DFT results

Within evGW0@r2SCAN, α-magnesium sulfate is found to have a calculated bandgap energy of 9.65 eV. Within PBEsol, ordered Al₀.₅In₀.₅Zr₂C [P6̄m2] (on the lattice of MgZr4InC2) is found to have an electrical resistivity at 300 K of 19.1 μΩ-cm.